At the WC level, HfTiNi3W (R3m) (remark: doubtful: it includes the strain energy of another functional's geometry) shows an energy of mixing from HfTiNi4 and HfTiW4 in the F-43m structure of 103.3 meV/atom.